Relaxed structures from a DFT study of interstitial C near the interface of SiO2 on 4H-SiC(1-100)

They can include metastable forms and reference structures, such as a clean host or a free molecule. Learned potentials proposed many of the starting structures, and made any amorphous part.

A periodic cell (C81H4O69Si112, charge -2), relaxed in HSE06:
266
Lattice="12.3112 0 0 0 10.0772 0 -0.1149 0.7693 25.09" pbc="T T T"
C 4.595 7.195 0.148
Si 7.616 5.165 0.188
Si 4.514 5.283 0.178
C 7.758 7.07 0.185
C 1.474 7.178 0.236
H 3.016 10.024 0.164
Si 1.463 5.288 0.313
Si 10.731 5.141 0.367
C 10.732 7.033 0.377
C 6.06 4.578 1.044
Si 6.154 7.77 1.048
Si 6.077 2.692 1.135
Si 3.01 2.783 1.115
C 9.133 4.537 1.134
Si 3.041 7.76 1.129
Si 12.275 2.642 1.157
Si 9.163 2.692 1.229
C 12.285 4.53 1.173
C 3.018 4.677 1.178
Si 9.197 7.754 1.201
Si 12.265 7.755 1.193
C 3.024 9.628 1.188
C 9.169 9.649 1.177
C 12.213 9.633 1.191
C 6.15 9.654 1.152
Si 1.48 0.19 2.037
Si 4.573 0.2 2.016
C 1.511 2.083 2.017
C 4.531 2.1 1.991
Si 7.641 0.188 2.09
Si 10.699 0.182 2.094
C 7.609 2.084 2.06
C 10.722 2.076 2.063
C 6.126 7.115 2.839
Si 3.02 5.249 2.946
Si 6.086 5.217 2.872
Si 9.153 5.209 2.92
C 3.03 7.136 2.908
C 9.179 7.104 2.943
C 12.261 7.097 2.941
Si 12.259 5.196 2.95
Si 1.488 2.702 3.807
Si 4.543 2.707 3.79
Si 7.619 2.704 3.824
Si 10.713 2.699 3.829
C 1.486 4.592 3.83
C 4.56 4.599 3.792
C 7.613 4.592 3.794
C 10.699 4.587 3.806
Si 1.488 7.744 3.823
Si 7.634 7.734 3.812
Si 10.718 7.728 3.836
Si 4.579 7.75 3.777
C 1.473 9.632 3.803
C 4.571 9.638 3.784
C 7.637 9.621 3.835
C 10.702 9.617 3.837
Si 3.024 0.18 4.683
Si 6.092 0.184 4.705
Si 9.17 0.178 4.728
Si 12.247 0.18 4.706
C 3.018 2.076 4.678
C 6.079 2.079 4.678
C 9.164 2.076 4.693
C 12.255 2.077 4.686
Si 1.471 5.222 5.612
Si 4.552 5.225 5.578
Si 7.618 5.225 5.585
Si 10.699 5.221 5.593
C 1.477 7.116 5.593
C 4.565 7.12 5.553
C 7.626 7.116 5.58
C 10.705 7.111 5.596
C 3.018 9.626 6.438
Si 3.005 2.697 6.461
Si 6.077 2.7 6.459
Si 9.163 2.701 6.472
Si 12.241 2.697 6.471
C 3.017 4.589 6.475
C 6.079 4.59 6.455
C 9.161 4.593 6.465
C 12.231 4.588 6.476
Si 3.024 7.739 6.474
Si 6.09 7.746 6.475
Si 9.166 7.743 6.489
Si 12.24 7.74 6.493
C 6.089 9.632 6.465
C 9.169 9.629 6.483
C 12.234 9.626 6.455
C 1.465 2.067 7.329
C 4.542 2.077 7.318
C 7.618 2.077 7.331
C 10.698 2.084 7.342
Si 1.468 10.242 7.33
Si 4.54 10.255 7.356
Si 7.628 10.258 7.368
Si 10.713 10.258 7.387
Si 6.069 5.227 8.234
C 3.027 7.101 8.243
C 6.09 7.119 8.238
Si 3.012 5.216 8.272
Si 9.161 5.232 8.255
Si 12.214 5.218 8.269
C 9.164 7.122 8.256
C 12.222 7.103 8.257
C 1.462 9.573 9.038
Si 1.447 2.688 9.118
Si 4.524 2.699 9.092
Si 7.608 2.701 9.109
Si 10.693 2.704 9.131
C 1.445 4.581 9.119
C 7.606 4.593 9.078
Si 1.469 7.724 9.112
Si 4.559 7.75 9.147
Si 7.625 7.754 9.143
C 4.522 9.626 9.105
C 7.629 9.636 9.135
C 10.734 9.642 9.141
C 4.56 4.594 9.158
C 10.675 4.601 9.182
Si 10.697 7.766 9.171
C 3.002 2.06 9.935
C 6.053 2.066 9.939
C 9.144 2.076 9.975
C 12.212 2.094 9.987
Si 2.904 10.245 10.016
Si 6.051 10.256 9.98
Si 9.2 10.267 10.016
Si 0.062 10.279 10.089
Si 7.596 5.235 10.83
Si 1.437 5.211 10.899
C 1.466 7.1 10.88
C 4.582 7.13 10.942
C 7.625 7.137 10.922
Si 4.575 5.213 10.982
Si 10.683 5.246 11.002
C 10.683 7.151 10.978
Si 2.925 2.635 11.713
Si 6.003 2.661 11.695
Si 9.163 2.672 11.749
C 2.967 4.548 11.74
C 6.034 9.681 11.749
Si 12.243 2.664 11.798
C 6.155 4.545 11.835
C 9.072 4.56 11.756
Si 2.995 7.744 11.771
Si -0.039 7.777 11.789
Si 6.109 7.814 11.826
Si 9.143 7.825 11.84
C 0.032 9.628 11.847
C 2.855 9.618 11.771
C 9.201 9.693 11.805
C 1.437 10.402 11.75
C 12.228 4.59 11.896
C 1.438 1.716 12.397
C 4.477 2.095 12.64
C 7.557 2.117 12.583
C 10.681 2.07 12.644
Si 7.594 10.33 12.62
Si 4.428 10.275 12.663
Si 10.799 10.283 12.775
O 8.65 4.946 13.112
O 3.152 6.926 13.207
O 12.249 7.047 13.268
Si 2.955 5.322 13.42
Si 7.114 4.437 13.493
O 6.364 7.505 13.456
O 8.946 7.565 13.471
Si 0.067 5.456 13.58
H 10.687 2.484 13.658
O 7.3 2.827 13.828
H 4.589 9.786 14.045
O 7.576 9.739 14.143
O 1.537 5.137 14.165
Si 1.266 1.473 14.313
Si 4.03 2.84 14.277
O 4.073 4.501 14.257
Si 7.649 8.12 14.297
O 10.743 9.794 14.355
O 2.063 10.004 14.428
O 2.541 2.487 14.727
O 11.393 5.114 14.826
O 6.573 5.061 14.852
O 4.914 2.385 15.549
Si 1.91 9.126 15.747
O 2.93 7.836 15.773
O 7.703 7.87 15.898
O 0.354 8.66 15.932
Si 11.245 9.459 15.858
Si 11.467 4.703 16.383
Si 6.255 5.233 16.42
O 11.05 3.149 16.509
O 5.252 6.511 16.532
O 10.06 8.612 16.58
O 11.386 0.607 16.899
Si 4.12 7.606 16.851
Si 4.494 2.934 17.01
O 7.735 5.287 17.009
O 2.381 10.064 17.015
O 3.135 3.803 17.148
O 0.637 4.89 17.056
O 4.782 9.085 17.149
Si 8.593 8.365 17.192
O 5.644 4.02 17.317
O 10.388 5.527 17.257
Si 11.759 2.04 17.438
O 1.013 2.385 17.667
Si 1.668 3.859 17.783
Si 3.771 10.195 17.823
O 4.392 1.607 17.947
O 7.869 9.653 17.941
Si 8.952 5.569 17.985
O 3.345 7.197 18.227
O 8.714 7.162 18.322
O 11.149 2.195 18.935
O 8.89 4.399 19.134
O 1.864 4.268 19.346
O 3.473 9.664 19.333
Si 8.059 10.219 19.474
Si 3.443 8.059 19.587
O 9.626 9.833 19.652
O 7.918 1.806 19.761
O 4.883 7.677 20.2
Si 8.589 3.272 20.285
O 11.751 8.213 20.333
O 7.04 9.33 20.446
Si 11.327 2.2 20.526
O 2.139 7.71 20.451
Si 1.256 4.353 20.83
Si 10.717 9.409 20.752
O 0.48 5.781 20.974
Si 0.673 7.388 21.03
O 11.561 0.684 21.07
O 9.934 2.821 21.067
O 0.222 3.132 21.056
Si 6.162 8.084 21.084
O 7.008 6.715 21.283
O 7.815 4.192 21.423
O 2.467 4.177 21.93
O 9.731 8.952 21.943
Si 7.843 5.643 22.173
O 9.287 6.407 22.378
O 5.515 8.394 22.532
O 0.648 7.89 22.556
Si 9.408 7.883 23.074
O 2.93 8.978 23.127
Si 2.737 4.521 23.486
Si 1.398 8.789 23.648
Si 4.47 8.942 23.614
O 7.332 5.457 23.712
O 0.743 10.293 23.688
O 4.942 10.512 23.744
O 4.082 5.432 23.755
O 7.626 0.899 23.861
O 10.469 0.866 23.898
O 1.444 5.421 23.902
O 8.027 8.229 23.904
H 10.67 5.495 24.047
O 10.669 8.116 24.065
Si 11.959 1.028 24.569
Si 6.154 1.123 24.559
Si 9.047 1.204 24.61
O 2.847 3.272 24.554
O 5.944 2.73 24.743
O 12.196 2.645 24.766
O 9.056 2.824 24.816

A periodic cell (C161H8O138Si224, charge +2), relaxed in HSE06:
531
Lattice="12.3112 10.0772 0 -12.3112 10.0772 0 -0.1149 0.7693 25.09" pbc="T T T"
Si -4.686 5.166 0.195
Si 4.531 5.279 0.185
C -4.545 7.071 0.204
C 7.773 7.07 0.208
C -7.704 7.193 0.167
C 4.611 7.192 0.167
H -9.279 10.026 0.188
H 3.042 10.024 0.18
Si -4.678 15.242 0.204
Si 4.53 15.358 0.185
Si 1.481 5.29 0.323
C 1.494 7.181 0.251
Si 1.482 15.366 0.324
C 1.49 17.255 0.253
Si -1.564 5.141 0.367
C -1.568 7.034 0.38
Si -1.559 15.221 0.374
C -1.563 17.113 0.391
Si 3.026 2.783 1.131
C -3.161 4.539 1.143
Si -9.255 7.76 1.139
Si -6.145 7.77 1.06
Si 3.06 7.76 1.137
Si 6.172 7.77 1.059
Si -6.217 12.768 1.146
Si 6.099 12.769 1.15
Si 3.031 12.862 1.126
C -3.156 14.617 1.149
C -6.234 14.654 1.062
C 6.077 14.654 1.063
Si -0.017 2.644 1.17
Si -3.127 2.694 1.243
C -0.01 4.531 1.185
C 3.036 4.676 1.194
Si -3.098 7.754 1.206
Si -0.03 7.757 1.19
Si 9.216 7.756 1.214
C -9.27 9.627 1.212
C -0.077 9.635 1.203
C 3.047 9.628 1.204
C -6.145 9.654 1.171
C -3.122 9.651 1.191
C 6.172 9.653 1.173
C 9.192 9.651 1.201
Si -0.015 12.724 1.165
Si -3.127 12.772 1.237
C -0.006 14.61 1.19
C 3.037 14.754 1.194
Si -0.027 17.834 1.202
C -0.077 19.711 1.213
C 1.528 2.084 2.041
Si -7.72 10.279 2.029
Si 1.501 10.27 2.039
Si 4.597 10.279 2.024
C -7.762 12.177 2.012
C 1.532 12.162 2.033
C 4.553 12.178 2.011
C -1.569 2.077 2.086
Si -10.813 10.269 2.053
Si -4.65 10.266 2.095
Si -1.591 10.261 2.096
Si 7.665 10.266 2.103
Si 10.722 10.261 2.11
C -4.681 12.161 2.074
C -1.567 12.155 2.078
C 7.632 12.162 2.084
Si -6.202 5.217 2.879
Si -3.136 5.209 2.922
Si 6.107 5.216 2.878
C -6.165 7.115 2.86
C -0.029 7.098 2.949
C 3.053 7.136 2.925
C 6.15 7.115 2.86
Si -3.134 15.288 2.925
C 3.051 17.214 2.929
Si -0.032 5.197 2.953
Si 3.042 5.249 2.953
C -3.11 7.105 2.956
Si -0.028 15.277 2.956
Si 3.045 15.328 2.953
C -3.106 17.183 2.964
C -0.026 17.176 2.961
Si -1.574 2.701 3.841
Si 1.508 2.703 3.82
C -4.672 4.592 3.812
C -1.589 4.588 3.822
C 1.507 4.593 3.847
C 4.582 4.599 3.809
Si -4.654 7.733 3.814
Si -1.57 7.728 3.833
Si 1.51 7.744 3.819
Si 7.66 7.734 3.818
Si -7.71 7.752 3.785
Si 4.604 7.75 3.779
C -10.816 9.633 3.834
C -7.721 9.639 3.812
C 1.498 9.633 3.818
C 4.596 9.639 3.805
Si -7.747 12.785 3.799
Si -4.668 12.783 3.826
Si -1.574 12.781 3.831
Si 1.513 12.784 3.81
Si 4.57 12.788 3.797
Si 7.648 12.782 3.838
C -4.673 14.671 3.808
C -1.586 14.667 3.823
C 1.511 14.672 3.848
C 4.584 14.677 3.812
Si -1.567 17.808 3.845
Si 1.511 17.823 3.832
C -4.651 9.621 3.852
C -1.583 9.618 3.851
C 7.664 9.622 3.861
C 10.731 9.619 3.868
Si -0.036 0.183 4.728
C -0.035 2.079 4.717
Si -9.268 10.26 4.702
Si -6.194 10.263 4.708
Si -3.117 10.257 4.723
Si -0.038 10.261 4.7
Si 3.048 10.261 4.68
Si 6.119 10.264 4.71
Si 9.198 10.258 4.742
C -9.272 12.155 4.704
C -6.206 12.156 4.692
C -3.12 12.154 4.708
C -0.031 12.157 4.703
C 3.042 12.156 4.697
C 6.105 12.157 4.701
C 9.195 12.155 4.728
Si -4.661 5.224 5.588
Si -1.585 5.22 5.595
Si 1.496 5.222 5.613
Si 4.579 5.224 5.579
C -7.72 7.123 5.578
C -4.655 7.115 5.595
C -1.578 7.111 5.607
C 1.503 7.118 5.604
C 4.593 7.121 5.57
C 7.657 7.118 5.6
Si -4.665 15.304 5.584
Si -1.584 15.303 5.594
Si 1.5 15.306 5.614
Si 4.584 15.306 5.582
C -1.576 17.192 5.62
C 1.504 17.198 5.618
Si -0.045 2.701 6.484
C -3.117 4.592 6.488
C -0.054 4.592 6.498
C 3.042 4.593 6.494
Si -6.188 7.744 6.474
Si -3.116 7.737 6.483
Si -0.044 7.736 6.482
Si 3.053 7.736 6.463
Si 6.121 7.743 6.473
C -9.273 9.629 6.485
C -6.19 9.63 6.484
C -3.113 9.626 6.496
C -0.044 9.627 6.473
C 3.043 9.628 6.459
C 6.118 9.632 6.49
C 9.2 9.632 6.517
Si -9.28 12.778 6.469
Si -6.202 12.78 6.453
Si -3.123 12.784 6.468
Si -0.044 12.787 6.465
Si 3.037 12.787 6.457
Si 6.114 12.782 6.463
Si 9.2 12.78 6.496
C -6.203 14.669 6.467
C -3.119 14.673 6.479
C -0.051 14.673 6.495
C 3.047 14.674 6.496
C 6.11 14.668 6.473
Si -3.116 17.821 6.495
Si -0.042 17.82 6.503
Si 3.052 17.82 6.482
C -0.042 19.706 6.506
Si 1.498 10.262 7.311
Si 4.572 10.263 7.338
C -7.735 12.154 7.329
C -4.66 12.156 7.344
C 1.494 12.156 7.345
C 4.57 12.156 7.337
C -1.571 2.086 7.405
C 1.486 2.074 7.36
Si -10.815 10.258 7.376
Si -7.732 10.258 7.355
Si -4.652 10.263 7.363
Si -1.576 10.266 7.354
Si 7.657 10.264 7.376
Si 10.74 10.264 7.402
C -1.581 12.162 7.36
C 7.65 12.156 7.362
Si -6.207 15.302 8.228
Si 6.114 15.303 8.235
Si -3.114 5.223 8.262
Si -0.064 5.216 8.273
Si 3.04 5.215 8.272
C -6.179 7.115 8.252
C -3.114 7.116 8.266
C -0.053 7.113 8.269
C 3.051 7.114 8.254
C 6.123 7.12 8.251
Si -3.124 15.311 8.251
Si -0.065 15.307 8.268
Si 3.046 15.306 8.273
C -3.119 17.202 8.277
C -0.053 17.195 8.291
C 3.053 17.194 8.274
Si 1.474 2.687 9.124
C -4.668 4.594 9.105
C 1.474 4.578 9.142
Si -7.7 7.729 9.149
Si -4.646 7.746 9.149
Si 1.5 7.727 9.106
Si 4.597 7.726 9.138
C -7.724 9.611 9.127
C -4.637 9.631 9.141
C -1.573 9.624 9.146
C 1.488 9.626 9.083
C 4.566 9.616 9.126
Si -7.734 12.782 9.076
Si -4.671 12.786 9.103
Si -1.605 12.8 9.121
Si 1.478 12.793 9.097
Si 4.579 12.794 9.08
Si 7.654 12.786 9.122
C -4.671 14.674 9.089
C 1.478 14.667 9.139
Si 1.501 17.818 9.147
Si -1.569 2.71 9.19
C -1.596 4.605 9.218
C 4.592 4.6 9.169
Si -1.592 7.733 9.163
Si 7.654 7.75 9.154
C -10.822 9.626 9.161
C 7.653 9.636 9.157
C 10.74 9.634 9.187
C -1.602 14.683 9.195
C 4.594 14.673 9.174
Si -1.595 17.822 9.189
Si -0.034 10.29 9.935
Si 3.016 10.264 9.91
C -9.271 12.122 9.913
C -6.215 12.146 9.95
C 3.033 12.139 9.949
Si -9.261 10.225 10.008
Si -6.191 10.262 9.987
Si -3.102 10.275 10.022
Si 6.099 10.268 9.991
Si 9.198 10.274 10.049
C 6.085 12.148 9.961
C -3.131 12.155 9.994
C -0.061 12.169 10.005
C 9.182 12.158 10.025
C -0.026 2.094 10.118
Si -0.035 20.341 10.092
Si -4.669 5.236 10.848
Si -4.683 15.313 10.831
Si 1.465 5.21 10.902
C -7.658 7.101 10.95
C -4.631 7.135 10.939
C 1.501 7.099 10.878
C 4.614 7.145 10.942
C 7.647 7.138 10.942
Si 1.469 15.298 10.901
C 1.507 17.186 10.922
Si 4.622 5.226 10.976
Si -1.602 5.256 11.021
C -1.593 7.165 10.984
Si -1.612 15.318 11.001
Si 4.639 15.283 10.982
C -1.613 17.212 11.005
Si -9.287 12.772 11.61
C 3.015 4.59 11.739
Si -6.26 12.757 11.696
Si 3.033 12.75 11.681
Si 6.079 12.763 11.697
C -3.203 4.57 11.796
Si 0.002 7.735 11.763
Si 3.026 7.686 11.756
Si -6.133 7.802 11.843
Si 6.137 7.804 11.842
C -9.242 9.567 11.791
C 0.151 9.639 11.817
C 2.809 9.627 11.791
C -6.164 9.676 11.757
C -3.046 9.695 11.816
C 6.046 9.685 11.768
C 9.184 9.69 11.838
Si -3.133 12.763 11.758
Si -0.095 12.769 11.786
Si 9.205 12.762 11.794
C -6.121 14.633 11.84
C -3.207 14.638 11.768
C 2.998 14.621 11.758
Si -0.035 17.821 11.811
Si 3.088 17.775 11.768
Si -0.022 2.747 11.936
C -0.06 4.653 11.937
Si -3.131 7.818 11.863
C 6.198 14.626 11.864
C -0.043 14.658 11.907
Si -3.163 17.89 11.876
C -0.03 19.688 11.893
C 1.471 10.243 12.005
C 1.468 11.728 12.361
Si -7.72 10.282 12.646
Si 4.49 10.302 12.626
C -7.803 12.173 12.583
C -4.719 12.204 12.614
C 7.593 12.198 12.626
C -1.588 2.078 12.719
C 1.61 2.051 12.664
Si -10.746 10.22 12.697
Si -4.648 10.341 12.651
Si 7.608 10.334 12.667
C -1.592 12.15 12.675
C 4.517 12.19 12.669
Si -1.502 10.293 12.751
Si 10.744 10.28 12.796
O -3.624 15.022 13.118
O -3.626 4.95 13.153
O 3.203 6.951 13.22
O 3.205 16.996 13.223
O -0.036 7.133 13.282
O -0.033 17.114 13.295
Si 2.963 5.34 13.439
Si 2.978 15.408 13.436
O -5.898 7.51 13.474
O 6.355 7.526 13.47
O -3.315 7.583 13.496
Si -5.167 14.528 13.497
Si 7.152 14.529 13.537
O -3.368 17.648 13.506
Si 0.073 5.531 13.62
Si 0.085 15.524 13.605
H -1.658 2.463 13.746
H -1.618 12.581 13.684
O 2.128 2.526 13.941
O -4.994 12.918 13.853
O 7.298 12.907 13.857
H 4.395 9.776 14.009
H -7.674 9.83 14.051
Si 1.819 11.399 14.07
Si -8.544 12.871 14.122
O 1.548 5.247 14.193
O -10.564 9.714 14.222
O -4.661 9.749 14.166
O 7.563 9.739 14.179
O 1.563 15.171 14.166
O 3.99 4.425 14.302
Si -4.623 8.125 14.332
Si 7.64 8.113 14.34
O -1.326 9.776 14.298
Si 4.173 12.969 14.313
O 4.085 14.586 14.291
O 10.816 9.801 14.359
O 1.717 9.943 14.607
O -0.92 5.179 14.84
O 2.599 12.531 14.78
O -5.712 15.215 14.814
O -0.901 15.152 14.821
O 6.572 15.116 14.889
O -8.063 12.203 15.482
O 4.926 12.446 15.609
Si 1.801 19.095 15.678
O 2.888 7.802 15.805
O 2.851 17.845 15.751
O -4.596 7.882 15.926
O 7.674 7.858 15.93
Si -1.057 9.423 15.875
Si -1.097 19.512 15.896
Si 1.8 8.979 15.973
O 0.27 18.628 15.972
O 0.271 8.476 16.07
Si -0.874 4.748 16.405
Si -0.873 14.794 16.405
Si -6.121 15.248 16.373
O -1.233 3.173 16.473
O 5.172 6.436 16.531
O -7.111 6.504 16.488
O -1.214 13.214 16.492
Si 6.232 15.331 16.46
O -2.327 8.81 16.605
O -0.611 10.772 16.62
O -2.324 18.79 16.63
O -9.981 10.125 16.745
O 11.548 10.759 16.731
Si -8.256 7.576 16.842
Si 4.1 7.564 16.9
Si -8.035 12.941 16.924
O -6.74 13.883 16.972
O 3.044 3.883 17.117
O 0.584 4.966 17.101
O -4.623 5.358 17.066
O -7.635 9.076 17.091
O 4.734 9.068 17.139
O 2.334 10.035 17.073
Si 4.481 13.024 17.081
O 3.121 13.901 17.108
O 0.603 15.011 17.081
O -4.723 15.32 17.119
O -1.982 5.55 17.241
Si 8.531 8.378 17.248
O -2.033 15.578 17.184
Si -3.769 8.418 17.252
O 5.632 14.104 17.353
Si -0.562 2.073 17.454
Si -0.505 12.127 17.451
O 0.99 2.453 17.692
Si -8.677 10.184 17.722
O 1.046 12.523 17.657
Si 1.613 3.941 17.839
Si 1.674 14.012 17.812
Si 3.757 10.164 17.885
O -8.069 11.672 17.928
Si -3.387 5.6 18.032
O -4.509 9.682 17.981
O 7.795 9.652 17.978
O 4.331 11.673 17.964
Si -3.434 15.623 18.001
O 3.312 17.216 18.215
O -3.574 7.208 18.345
O 3.309 7.193 18.259
O -3.628 17.222 18.324
O -1.224 2.136 18.914
O -1.159 12.112 18.903
O -3.438 4.41 19.145
O -3.414 14.455 19.136
O -9.086 9.628 19.185
O 1.862 4.338 19.379
O 3.464 9.632 19.375
O 1.904 14.409 19.355
Si -4.274 10.229 19.529
Si 8.03 10.219 19.518
Si -8.944 8.051 19.559
O 9.596 9.801 19.65
Si 3.428 8.022 19.652
O -2.702 9.813 19.651
O -4.397 11.886 19.8
O 7.899 11.884 19.78
O 4.881 7.646 20.218
O -7.471 7.806 20.157
Si -3.714 13.344 20.312
Si 8.566 13.354 20.307
O -0.59 8.181 20.353
O -0.592 18.262 20.353
Si -1.008 2.18 20.519
O 2.109 7.678 20.479
O -5.28 9.336 20.488
O 7.015 9.324 20.476
Si -0.965 12.226 20.513
O 2.105 17.728 20.452
Si -1.619 9.384 20.77
Si 1.264 14.429 20.844
Si -1.62 19.467 20.762
Si 1.239 4.351 20.87
O 0.217 3.108 20.999
O 0.444 5.763 21.035
O -2.336 12.894 21.029
O 0.263 13.164 20.955
O 0.445 15.826 21.005
O -2.385 2.827 21.059
Si 0.64 7.369 21.074
Si -6.187 8.091 21.087
Si 6.162 8.06 21.113
O -0.75 10.724 21.079
O 11.539 10.745 21.056
Si 0.64 17.438 21.057
O -5.367 6.697 21.256
O 7.02 6.698 21.292
O -4.461 14.267 21.45
O 7.791 14.274 21.432
O 2.462 14.238 21.946
O 2.451 4.151 21.955
O -2.613 8.969 21.961
O 9.708 8.966 21.964
Si -4.509 5.657 22.172
Si -4.449 15.72 22.198
O -3.068 6.427 22.365
O -3.012 16.492 22.401
O -6.817 8.361 22.543
O 0.636 7.902 22.584
O 5.515 8.365 22.554
O 0.645 17.958 22.574
Si -2.929 7.888 23.085
O -9.377 8.973 23.139
O 2.944 8.969 23.135
Si -2.9 17.967 23.096
Si 2.747 4.509 23.505
Si 2.751 14.591 23.5
Si -7.84 8.937 23.628
Si 4.481 8.937 23.632
O -4.996 5.471 23.721
Si 1.413 8.795 23.661
O -11.557 10.291 23.701
O 0.768 10.303 23.703
O -4.965 15.532 23.734
Si 1.403 18.862 23.657
O 4.094 5.42 23.77
O -7.351 10.5 23.758
O 4.963 10.502 23.762
O 4.095 15.502 23.768
O 1.46 5.419 23.918
O -4.301 8.238 23.924
O 8.032 8.231 23.93
O -1.822 10.946 23.91
O 10.487 10.945 23.916
O -4.668 10.979 23.877
O 7.646 10.973 23.881
O 1.46 15.493 23.918
H -1.63 5.494 24.047
O -1.658 8.112 24.068
H -1.616 15.57 24.057
O -1.633 18.204 24.081
Si -0.334 1.029 24.583
O 2.858 3.264 24.579
Si -0.332 11.112 24.577
Si -6.143 11.197 24.568
Si 6.174 11.197 24.571
Si -3.246 11.284 24.616
Si 9.066 11.282 24.624
O 2.865 13.344 24.573
O -0.095 2.645 24.786
O -0.094 12.728 24.78
O -6.356 12.804 24.76
O 5.964 12.804 24.764
O -3.233 12.903 24.829
O 9.075 12.901 24.835
